First-principles data

1. beta-Si3N4, substitutional Sb impurity at the N site, on the N site with 3 Si neighbours at a mean 1.74 Å, net spin 0 μB at charge +4 and 1 μB at charge +3: HSE (remark: it has rearranged away from the named sites; an unsure charge correction) trap level Et − Ev (4+/3+) 0.09 eV, trap depth Ec − Et (4+/3+) 5.68 eV
2. the reaction Al(CH3CH(CH2)CH3)3F* + TaF4* → Al(CH3CH(CH2)CH3)2F* + Ta(CH3CH(CH2)CH3)F4* on Al-terminated Al3Ta(110): rev-vdW-DF2 (remark: this method missed its lab check; the barrier may be too low, as DFT didn't follow the whole path) reaction barrier referenced to the separately adsorbed reactants 1.34 eV
3. InGaZnO4 (indium gallium zinc oxide) [#10], native O interstitial, Ga and Zn ordered in rows, charge +1, spin 1/2, about Cs symmetry, nucleus: In with 6 O at 2.09 to 2.27 Å, 2.99 Å from the atom with the most spin, mean of 2 alike: DD-PBE0 on HSE06 geometries (remark: the state is in doubt; the isotropic part lacks core polarization) ¹¹⁵In isotropic hyperfine constant -63.0 MHz, axial component of the ¹¹⁵In hyperfine tensor, (A∥ − a_iso)/2 6.37 MHz
4. Al-Nb compound Al3Nb [#139], substitutional W impurity at the Al site, the 4d Al site, D022 structure: r²SCAN relaxation volume in a 256-site supercell 3.9 Å^3, nearest defect atom–Al distance 2.74 Å, Q_Bader(W), defect atom -2.14 e
5. clean Si(001)-2x1, reaction NH3(g) → NH2* + H* (dissociative adsorption) at the two atoms of one dimer (bare Si and bare Si), 2.36 nm² cell: r2SCAN+rVV10 (remark: this method missed its lab check on barriers) activation barrier from the adsorbed state 1.00 eV, apparent activation energy (TS relative to the separated reactants) -0.66 eV, backward reaction barrier 1.71 eV
6. W [#229], Ge substitutional: PBEsol + defect scattering theory (remark: spin-orbit coupling would change it) Δρ0/c in the dilute limit 7.99 μΩ cm per at.%
7. the gas-phase dissociative ionization e⁻ + SbOCl3 → SbCl3 + O⁺ + 2 e⁻: B2GP-PLYP-D3(BJ)//ωB97X-D3(BJ) (remark: not checked against measurements) thermodynamic threshold (T = 0 K) 15.93 eV
8. AlN (aluminum nitride) [#186], ordered alloy with Sc on 1 of 4 Al sites, wurtzite structure, neutral Al3ScN4 cell of symmetry P3m1, Sc fills whole (0001) planes, in shear on (10-10) along [-12-10], other stresses relaxed: HSE06 on r2SCAN geometries (remark: on a coarse k-mesh that may miss the band edges) Eg at the highest stress reached in r2SCAN (highest filled to lowest empty state, 0 if the impurity supplies carriers) 4.37 eV
9. Cl2 adsorbed on bare Ru(0001), coverage 0.99 per nm², reacted: split into 2 × Cl (on Ru), 1 Cl-Cl bond opened: RPBE shortest bond length between an Cl atom of the adsorbate and an Ru atom of the surface 2.52 Å
10. the gas-phase dissociative ionization e⁻ + Si(tBu)F2 → SiF2⁺ + tBu + 2 e⁻: PBE0-D3(BJ)//ωB97X-D3(BJ) (remark: not checked against measurements) thermodynamic threshold (T = 0 K) 12.08 eV
11. TiN(111), with a full layer of O in the places of the next N, and H on one O in three, N atom (in H5N2, which has no bond to the surface; bonded to 2 H and N; donating an H bond to O) of reacted N2H4 (turned into H5N2 (with H from the slab, with no bond to the surface)), coverage 1.08 per nm²: PBEsol ΔSCF on r2SCAN+rVV10 geometries (remark: its lab check passed, but had no case like this; an idealized termination; other products may be lower; the hole is probably overscreened in this small cell; a charge-transfer final state, so the main line may lie higher) N 1s XPS peak position on a Fermi-referenced binding-energy scale calibrated with one measured line 401.31 eV, N 1s BE shift from the substrate signal 3.88 eV
12. gas-phase reaction Rh(MeCp)(cod) + NH3 → Rh(NH2)(cod) + MeCpH, cod: 1,5-cyclooctadiene: transition-state theory on r2SCAN-D4//PBE0-D3(BJ) (remark: not checked against measurements; the saddle lies below the separated products; the barrier from the reactants' complex may be much higher) log10 k_eff (s⁻¹) per molecule at 100 Pa co-reactant pressure and 200 °C -12.7, log10 k_eff (s⁻¹) per molecule at 100 Pa co-reactant pressure and 300 °C -9.4, log10 k_eff (s⁻¹) per molecule at 100 Pa co-reactant pressure and 400 °C -7.7
13. gaseous AsH(CF3), name: hydrido(trifluoromethyl)arsenic: ωB97M-V//ωB97X-D3(BJ) As-centred 4p character of the orbital holding the additional electron in the structurally relaxed anion 93 %, excess-electron orbital RMS radius (optimised anion) 1.7 Å
14. inward diffusion of B at the Ni/Si-terminated NiSi(111) surface, axes b < a < c, 1.3 B atoms/nm², from its most stable site on the surface to that up to 2.15 Å deep: BEEF-vdW on rescaled rev-vdW-DF2 geometries (remark: not checked against measurements) overall energy barrier without zero-point correction 0.88 eV
15. amorphous In-Ga-Zn oxide (In:Ga:Zn = 3:1:2), In atom (bonded to 5 O at 2.07 to 2.34 Å), defect-free, quenched sample 3: r2SCAN with semicore states (remark: such values missed their lab check, which had only other elements; a learned potential made the glass) QCC C_Q for In-115 -151 MHz
16. aqueous cleavage of the Ge-O bond of GeH2(GeH3)-OH (a cluster model of germanium) by H2O2 (keeping its O-O bond), 3 further explicit waters, etchant at 1 mol/L, associative path: PBE0-D3(BJ)/SMD//B3LYP-D4 (remark: this method missed its lab check; in ωB97M-V/SMD it lies below a neighboring minimum, so is no barrier from that side) free energy of activation from the separated reactants to the first transition state at 25 °C (Ge–O bond formation with 2 hydrogen transfers) 88.6 kJ mol⁻¹, ΔG‡ of TS2 (Ge–O scission with 2 H transfers, 25 °C) measured from the separated reactants 89.0 kJ mol⁻¹
17. amorphous In-Ga-Zn-O (In:Ga:Zn = 1:3:2), O atom (bonded to 2 Ga and 2 Zn; to 2 Ga and 1 Zn without the defect; 2.86 Å from the defect) at an O vacancy (charge 0; the missing O was bonded to 1 In, 1 Ga and 2 Zn; nearest metals Ga at 1.4 Å, Zn at 1.4 Å, In at 2.5 Å, Zn at 2.7 Å and Zn at 3.4 Å): r²SCAN (remark: not checked against measurements; a learned potential made the glass; with the core hole its sign may differ) initial-state O 1s core-level shift (CLS) from the mean O binding energy in the defect-free film 0.19 eV, initial-state contribution to the O 1s binding energy shift, referenced to the same atom with no defect present -0.02 eV
18. hydroxylated (-111) surface of monoclinic HfO2, bearing 2.3 terminal and 2.3 bridging OH groups per square nanometre, reaction O-H* + Ti(OiPr)4 → O-Ti(OiPr)3* + iPrOH (first ligand exchange), 1.31 nm² cell: transition-state theory on ωB97M-V//r2SCAN+rVV10 (remark: r2SCAN+rVV10 missed its lab check on barriers) log k (base 10, s⁻¹) referenced to the adsorbed state, T = 100 °C 3.1, log k (base 10, s⁻¹) referenced to the adsorbed state, T = 200 °C 5.2, log k (base 10, s⁻¹) referenced to the adsorbed state, T = 300 °C 6.5, log k (base 10, s⁻¹) referenced to the adsorbed state, T = 400 °C 7.5
19. the aqueous cleavage of the Si-O bond of Si(OSiH3)F2-OSiH3 (a cluster model of SiO2) by F⁻ with NH4⁺, 3 further explicit waters, etchant at 1 mol/L, its parts already together, associative path: LC-ωPBE-D3(BJ)/SMD//B3LYP-D4 (remark: this method missed its lab check; the change with temperature is unreliable) log10 of the Eyring rate constant per bond (s⁻¹) at 80 °C and 1 M preassociated etchant 4.5
20. amorphous In-Ga-Zn-O (In:Ga:Zn = 2:1:1), H atom (neighbours In at 1.88 Å (which has 4 O), In at 2.26 Å (5 O); nearest O at 2.74 and 2.85 Å) at an O vacancy holding two H (charge +2; as one H on metal and a hydroxyl; the missing O was bonded to 4 In; nearest metals In at 2.0 Å, In at 2.3 Å, In at 2.4 Å, In at 2.7 Å and In at 3.6 Å): r²SCAN (remark: such values missed their lab check, which had only other elements; a learned potential made the glass) ²H quadrupolar coupling constant (C_Q) 0.040 MHz, EFG asymmetry parameter η 0.36
21. HCl-mediated Al–O bond scission in the Al2O3 model cluster Al(OH)F(H2O)-OAl(OH)2(H2O) in water, 3 further explicit waters, etchant at 1 mol/L, its parts already together, a path on which the metal first binds the new group: r2SCAN-D4/SMD//B3LYP-D4 (remark: this method missed its lab check; includes the metal's uptake of water; the metal may hold too few waters; forms with a further bridge, which can be much lower, were left out) Gibbs free energy of the reactant complex relative to the separated reactants at 25 °C -67.5 kJ mol⁻¹, Gibbs free energy of the first transition state (Al-Cl bond formation) relative to the separated reactants at 25 °C -23.3 kJ mol⁻¹, ΔG(separated reactants → intermediate) at 25 °C, with the bond still intact and a new ligand other than water on the metal -52.3 kJ mol⁻¹, Gibbs energy at 25 °C of the second transition state, where the aluminum–oxygen bond breaks, referenced to infinitely separated reactants 3.9 kJ mol⁻¹, ΔG of the product complex vs. separated reactants (25 °C) -34.7 kJ mol⁻¹
22. N dangling bond (backed by three Ga) with O in place of the N near the interface of Al2O3 on GaN(0001), 1.2 Å into the GaN from interface 2, the N face, (000-1), of GaN against Al2O3: r²SCAN (remark: one site in one model; not checked against measurements) passivation reaction energy (negative if exothermic) exchanging atoms with O2 molecules and N2 molecules (Fermi level at mid-gap of GaN) -3.94 eV
23. α-quartz GeO2 [#152], substitutional Zr impurity at the Ge site: r²SCAN number of unpaired electrons in the +2 charge state 0.0, number of unpaired electrons in the +1 charge state 1, number of unpaired electrons in the 0 charge state 0.0
24. Rh [Fm-3m], cleavage through a sheet of Li on Rh sites in the (111) plane, 4.0 Li per nm² or 1 per 4 primitive cells of the plane, neutral cell, cut between atomic planes 2.19 Å apart: r²SCAN cohesive stress at a rigid separation of 2.2 Å 5.11 GPa
25. free-standing (001) slab of polar orthorhombic (Pca21) Hf0.5Zr0.5O2 with 12 cation layers, polar axis c, Hf and Zr in alternate planes, with 2 H2O taken up on each face and 1 × (H⁺ taken off on the positive face and H⁺ added on the negative face) per 26 Å² cell: r2SCAN+rVV10 (remark: not checked against measurements) Δd_7,8/d_bulk (cation layers counted from the positive-polarization face) -0.1 %, Δd_8,9/d_bulk (cation layers counted from the positive-polarization face) -0.1 %, Δd_9,10/d_bulk (cation layers counted from the positive-polarization face) -0.1 %, Δd_10,11/d_bulk (cation layers counted from the positive-polarization face) 0.2 %, Δd_11,12/d_bulk (cation layers counted from the positive-polarization face) -0.5 %
26. fcc Cu Σ3(112)[1-10] symmetrical tilt grain boundary with Mg solute, one solute atom per 0.63 nm²: r²SCAN (remark: only its sign was checked against measurements) Rice-Wang change in cleavage work per impurity atom (negative when embrittling), impurity at its minimum-energy site on either cleaved surface -0.43 eV, solute-induced change in work of separation, with the solute at its most stable site on either fracture surface -0.11 J/m²
27. V_O defect in amorphous Ga-Zn oxide, Ga/Zn = 1/2, 156-atom sample no. 7: HSE06 (relaxed in HSE06) + transition-state theory with r2SCAN prefactors (remark: a learned potential made the glass; not checked against measurements; corrected for the glass's own relaxation) log10 of the effective defect diffusivity in cm²/s at 100 °C, Fermi level at the conduction band minimum, including trapping at charge 0 -21.9, log10 of the effective defect diffusivity in cm²/s at 200 °C, Fermi level at the conduction band minimum, including trapping at charge 0 -17.0, log10 of the effective defect diffusivity in cm²/s at 300 °C, Fermi level at the conduction band minimum, including trapping at charge 0 -13.8, log10 of the effective defect diffusivity in cm²/s at 400 °C, Fermi level at the conduction band minimum, including trapping at charge 0 -11.7
28. Pca2₁ Hf0.5Zr0.5O2 with 3.12% Be on cation sites, compensated by vacancies on 1.56% of O sites, (001) film at 0% biaxial strain, one quasi-random Zr16Hf15BeO63 cell, single domain, axis 1 the long one and 3 along the polarization as counted from fluorite: r2SCAN+rVV10 (remark: not checked against measurements) C44 87 GPa, C55 81 GPa, C66 117 GPa
29. the reaction Al(CH3CH(CH2)CH3)* + H* → Al* + CH3CH(CH3)CH3* on Al/Ir-terminated IrAl(110): RPBE//rev-vdW-DF2 (remark: this method puts whole depositions too far uphill) energy change of the surface reaction, each species adsorbed on its own 0.90 eV
30. interstitial O in amorphous In-Ga-Zn-O with an In:Ga:Zn atomic ratio of 1:4:1, at a site where it rests at charge 0 as a peroxide ion, with O bonded to Zn at 1.96 Å, Ga at 2.08 Å, and O bonded to Ga at 1.88 Å, Zn at 2.08 Å: DD-PBE0 (remark: a learned potential made the glass; not checked against measurements, and a related check on crystals missed; one site in one model) trap depth Ec − Et (0/2-) 1.29 eV, trap level Et − Ev (0/2-) 2.87 eV
31. La-doped tetragonal (P42/nmc) Hf0.75Zr0.25O2 with La on 6.25% of cation sites and compensating vacancies on 1.56% of O sites, stress-free, one quasi-random Hf23Zr7La2O63 cell: GGA-PBEsol (remark: the same calculation in r2SCAN+rVV10 missed its lab check; the tetragonal cell is distorted, and is tetragonal only on average; the cell is held, and may deform if free; linear only in small fields) average low-frequency dielectric constant at constant strain 38.8, minimum principal value of the static relative permittivity tensor at fixed strain 26.0, intermediate principal low-frequency dielectric constant at constant strain, ionic plus electronic 36.0, maximum principal value of the clamped static dielectric tensor (constant strain) 54.4
32. [MoOF5]²⁻ in aqueous solution, octahedral, doublet: B3LYP-D4/C-PCM with no outer waters maximum harmonic vibrational wavenumber 950 cm^-1